Cl substituting for Se (site 1 of 6) in NbMo3Se6Te2 in P1 (1 in 12) was studied in LDA, where its mean density of states in a window of roughly ±0.4 eV centred on EF equals 0.518 states/eV per atom. Pt6CoAl2 in Fmmm, orthorhombic was studied in r2SCAN, where its cell volume per atom equals 14 Å³/atom. RhCoAl2 in Fm-3m, cubic was studied in LDA, where its mean density of states in a window of roughly ±0.4 eV centred on EF equals 0.419 states/eV per atom. The neutral P self-interstitial (P_i) in Ga3PAsSb in P-4m2, tetragonal (supercell of 24 atoms) was studied in r2SCAN, where its largest displacement of a host atom equals 1.117 angstrom. Ge3Si in I-42d was studied in r2SCAN, where its a-axis length equals 5.608 angstrom and its c-axis length equals 11.22 angstrom. Within DD-PBE0, S substituting for Se in KAg3ZrSe4 in P-43m (1 in 16) is found to have a calculated largest eigenvalue gap in the neighborhood of the Fermi level of 2.522 eV and a calculated occupied-unoccupied gap of 2.522 eV. Ca2Zn6Si3 in P31m was studied in HSE06, where its mean density of states in a window of roughly ±0.4 eV centred on EF equals 0.178 states/eV per atom. A neutral Zr vacancy in ScZr3N in Pm-3m (35-atom cell) was studied in r2SCAN, where its mean radial shift ⟨Δr⟩ of the defect's first neighbours (negative if inward) equals 0.130 angstrom and its largest displacement of a host atom equals 0.131 angstrom. Within BEEF-vdW, Co2Cu2Al (101) in I4/mmm, tetragonal (8.2 Å thick) is found to have a mean density of states in a window of roughly ±0.2 eV centred on EF of 0.967 states/eV per atom, a spin polarisation of the electronic states near the Fermi level of -56.46 % and a maximum local spin moment of 1.523 μ_B. Mn2HfZr2S8 in C2/m, monoclinic was studied in PET-OMat-S (machine-learned potential), where its bulk modulus B0 equals 54 GPa. Within r2SCAN+SOC, a neutral Y vacancy (V_Y) (15-fold site) in Y3AlN in Cmcm, orthorhombic (supercell of 30 atoms) is found to have a mean density of states in a window of roughly ±0.4 eV centred on EF of 0.628 states/eV per atom. Within r2SCAN+rVV10, Fe3Pt2Ni (100) in C2/m, monoclinic (12.8 Å thick) (remark: doubtful: it includes the strain energy of another functional's geometry) is found to have a surface energy per unit area of 1.9 J/m². Within LDA, HfPtPd2 (001) in Cmcm, orthorhombic (9.2 Å thick) is found to have a calculated bandgap of 0.0 eV. Within optB88-vdW+U, substitutional Bi on the Se site (Bi_Se) (site 2 of 4) in Zn7S3Se4 in R3m, rhombohedral (site fraction 1/12) (remark: doubtful: the moment doesn't fit the electron count, so bands are partly filled on this k-mesh) is found to have a net spin magnetic moment per cell of 0.556 μ_B and a maximum local spin moment of 0.154 μ_B. Within HSE06, the neutral Sn self-interstitial (Sn_i) in CaLaInSn in F-43m, cubic (32-atom supercell, referenced to the pure elements) (remark: doubtful: it includes the strain energy of another functional's geometry) is found to have a ΔEf of 0.9 eV. Within r2SCAN+rVV10, La2Cu3Si in P63/mmc, hexagonal is found to have a mean density of states in a window of roughly ±0.4 eV centred on EF of 0.394 states/eV per atom. Ni2AuCu in I-4m2, tetragonal was studied in r2SCAN (remark: doubtful), where its second-order elastic constant C11 equals -127.7 GPa, its second-order elastic constant C12 equals 509.8 GPa, its second-order elastic constant C13 equals 159.2 GPa, its second-order elastic constant C33 equals 235.6 GPa and its second-order elastic constant C44 equals 68.65 GPa. TaWMo4RuIr in Pmm2, orthorhombic was studied in r2SCAN, where its cell volume per atom equals 16 Å³/atom. Within PBEsol, Hf3TaMn4 (110) in P4/mmm, tetragonal (8.7 Å thick) is found to have a magnetic moment per atom of 0.6 μB/atom. Within r2SCAN, TiVCrMn (110) in F-43m, cubic (6.2 Å thick) (remark: doubtful) is found to have a mean density of states in a window of roughly ±0.2 eV centred on EF of 1.001 states/eV per atom, a spin polarisation of the electronic states near the Fermi level of -33.09 % and a maximum local spin moment of 3.044 μ_B. Co2CuAg4Al in P4mm was studied in BEEF-vdW (remark: doubtful: it includes the strain energy of another functional's geometry), where its heat of formation equals 0.2 eV/atom. The (010) surface of YScGe2 in Pmc21 (16.7 Å film) was studied in r2SCAN, where its work function Φ equals 3.5 eV. Within HSE06, PoSe in P4/mmm is found to have a cell volume per atom of 30 Å³/atom. Within HSE06, Cs2AlH4F in P4/mmm, tetragonal is found to have a cell volume per atom of 20 Å³/atom.